Computed values

Within r2SCAN, the NiPt2Co (110) surface (Pmm2, no. 25) (6.5 Å thick film) is found to have a net magnetic moment μ of 0.96 μB per atom. Within r2SCAN, Al8Rh3Ru (Immm, no. 71) is found to have a density of electronic states g(E) within roughly 0.4 eV on either side of the Fermi level of 0.353 states/eV per atom.